interstitial O in amorphous InGaZnO4 of low density (5.53 g/cm³), at a site where it rests at charge 0 as a peroxide ion, with O bonded to Zn at 2.00 Å, In at 2.16 Å, and O bonded to Zn at 2.06 Å, Zn at 2.11 Å, In at 2.28 Å, Fermi level at the conduction band minimum, against ½O2 / HSE06 (remark: a learned potential made the glass; not checked against measurements, and a related check on crystals missed; a single hole may be bound too weakly; one site in one model) / formation energy (charge -1) 0.28 eV
cyclic C(CH₃)CH₂CH₂CHCH adsorbed on the Ir(100) surface / rev-vdW-DF2 (remark: this method missed its lab check) / formation energy (against CH4(g) and H2(g)) 3.61 eV
CH₃N(CH)CH₂CH₂N(CH₃)CH₃/Ni₂Al₃(10-11) (Al-terminated) / rev-vdW-DF2 (remark: this method missed its lab check) / formation energy (against CH4(g), NH3(g) and H2(g)) 4.52 eV
an O vacancy near the interface of nitrided SiO2 on Si(001), 1.1 Å into the amorphous SiO2 from interface 1, at a site bonded to 2 Si, Fermi level at the VBM of Si, against O2 molecules / HSE06 (remark: one site in one model; not checked against measurements) / formation energy (charge +2) 7.96 eV / formation energy (charge +1) 7.71 eV / formation energy (charge 0) 5.33 eV
SiHI2 adsorbed on Si-terminated CoSi2(111) precovered with 6.3 CH2CHCH2 per nm², 1.12 nm² cell / rev-vdW-DF2 (remark: this method missed its lab check on clean surfaces; the surface itself rearranges; only a state on top of the layer, and a chemisorbed one may have been missed; the search may have missed a lower arrangement of the layer) / formation energy (against HI(g), SiH4(g) and H2(g)) -0.59 eV
near-interfacial O_i defect in the a-Al₂O₃/single-layer MoS₂ heterostructure, 0.2 Å into the monolayer MoS2 from interface 1, bonded to 1 S at charge 0, bonded to 1 Al + 1 S at charge -2, Fermi level at the VBM of monolayer MoS2, against O2 molecules / r2SCAN+rVV10 (remark: one site in one model; includes a wider rearrangement of the stack; not converged with the cell's size; not checked against measurements) / formation energy (charge -1) 1.21 eV / formation energy (charge -2) 3.06 eV
interstitial Cl in amorphous Ga-Zn oxide (Ga:Zn = 1:1), at a site where it rests at charge -1 as a chloride ion, with Cl bonded to Zn at 2.39 Å, Zn at 2.41 Å, Fermi level at the conduction band minimum, against ½Cl2 / r²SCAN (remark: a learned potential made the glass; not checked against measurements; one site in one model) / formation energy (charge -1) -1.75 eV
Si on Hf's site near the interface of amorphous HfO2 on amorphous InGa3Zn2O8, 0.8 Å into the amorphous HfO2 from interface 2, at a site bonded to 6 O, Fermi level at the VBM of amorphous InGa3Zn2O8, against Si and hcp Hf / HISS (remark: one site in one model; a hybrid's energy for a metal is a doubtful reference; not checked against measurements) / formation energy (charge 0) 3.30 eV